Simulation summary

- monoclinic C$_4$H$_4$BrN$_2$NaO$_3$ [No. 15]: r2SCAN+rVV10 elastic constant (C46) -0.6 GPa
- CsCaPuF6 [Imma]: r2SCAN+U electrons per atom (filled shells, F 2p) 5.6, band centre from the valence band top (filled shells, F 2p) -5.27 eV
- monoclinic NbZr$_2$Y$_3$N$_6$ [No. 12]: DFT-r2SCAN permittivity at 633 nm (ε1) -7.2, permittivity at 633 nm (ε2) 3.8
- monoclinic SnRhLa$_4$ [No. 15]: DFT-r2SCAN formation energy -0.61 eV per atom
- monoclinic BiRbGeO$_4$ [No. 11]: DFT-r2SCAN hole mass (at 3° from a) 2.4 m_e, hole mass (along b) 2.7 m_e, hole mass (at 3° from the normal to the ab plane) 22 m_e
- monoclinic VTl$_2$F$_5$ [No. 15]: DFT-HSE06 sizes of the largest moments within atomic spheres (V) 1.53 μB
- tetragonal Ir$_2$TiScLa [No. 119]: DFT-r2SCAN field gradient Vzz (La) 4.42 ×10²¹ V/m², field gradient's asymmetry (La) 0.00, quadrupole coupling size (La) 22.0 MHz, highest NQR line (La) 4.72 MHz, field gradient Vzz (Sc) 2.93 ×10²¹ V/m², field gradient's asymmetry (Sc) 0.00
- hexagonal Cr$_3$Mg$_2$O$_8$ [No. 186]: r2SCAN+U shear modulus 71.9 GPa, Young's modulus 187 GPa, Poisson ratio 0.30, density 4.09 g/cm³, hydrostatic bulk modulus 149 GPa, universal anisotropy index 0.62
- orthorhombic RhRu$_5$Hf$_6$ [No. 71]: DFT-r2SCAN states at the Fermi level 0.37 per eV per atom
- monoclinic ScBi$_2$Cs$_3$S$_6$ [No. 12]: r2SCAN shifted to the HSE06 gap with spin–orbit coupling refractive index at 589 nm (perpendicular to the ab plane) 2.77, refractive index at 589 nm (along a) 3.35, refractive index at 589 nm (along b) 3.35
- tetragonal In$_4$Ti$_2$Sc [No. 139]: DFT-r2SCAN formation energy -0.32 eV per atom
- Ag3Zr3S8 [R-3m]: DFT-r2SCAN permittivity at 633 nm (ε1) 9.6, permittivity at 633 nm (ε2) 4.7
- rhombohedral GaNiF$_6$ [No. 148]: r2SCAN+U magnetic moment 0.00 μB per atom
- orthorhombic Zn$_3$RhSr$_4$ [No. 25]: DFT-r2SCAN volume 29.8 Å³ per atom
- monoclinic Ga$_2$Pt$_8$V [No. 12]: DFT-r2SCAN states at Fermi level with spin-orbit coupling 0.77 per eV per atom
- tetragonal NbHfSc [No. 129]: DFT-r2SCAN field gradient's asymmetry (Nb) 0.00, quadrupole coupling size (Nb) 37.2 MHz, highest NQR line (Nb) 6.19 MHz
- tetragonal ScNiTeO$_6$ [No. 102]: r2SCAN+U shifted to the HSE06 gap refractive index at long wavelengths 2.34, electronic permittivity 5.48, refractive index at 589 nm 2.90, birefringence at long wavelengths 0.350, birefringence at 589 nm 0.613, onset of direct absorption at 1 per μm 1.94 eV
- tetragonal Ir$_4$Sr$_2$GeSb$_3$ [No. 115]: DFT-r2SCAN states at Fermi level with spin-orbit coupling 0.40 per eV per atom
- BaPdZn11 [C2/m]: DFT-r2SCAN colour CIELAB (L*) 87, colour CIELAB (a*) -1, colour CIELAB (b*) 1, colour CIELAB (C*) 1
- monoclinic AlCa$_2$ [No. 12]: DFT-r2SCAN computed band gap 0.00 eV
- monoclinic C$_4$O$_8$N$_8$Cl$_4$ [No. 14]: r2SCAN+rVV10 nearest neighbours (O–N) 1.20 Å, nearest neighbours (N–N) 1.26 Å, nearest neighbours (C–N) 1.28 Å, nearest neighbours (C–C) 1.51 Å, nearest neighbours (N–Cl) 1.68 Å, nearest neighbours (C–Cl) 1.72 Å
- rhombohedral Tl(NO$_3$)$_3$·3H$_2$O [No. 148]: r2SCAN+rVV10 field gradient Vzz (Tl) -3.38 ×10²¹ V/m², field gradient's asymmetry (Tl) 0.00, field gradient Vzz (N) 0.66 ×10²¹ V/m², field gradient's asymmetry (N) 0.44, quadrupole coupling size (N) 0.328 MHz, highest NQR line (N) 0.282 MHz
- triclinic Mn$_3$Se$_4$ [No. 2]: DFT-r2SCAN nearest neighbours (Mn–Se) 2.48 Å
- trigonal NpInNaCl$_6$ [No. 163]: r2SCAN+U field gradient Vzz (Na) 0.134 ×10²¹ V/m², field gradient's asymmetry (Na) 0.00, quadrupole coupling size (Na) 0.336 MHz, highest NQR line (Na) 0.168 MHz, field gradient Vzz (In) -0.32 ×10²¹ V/m², field gradient's asymmetry (In) 0.00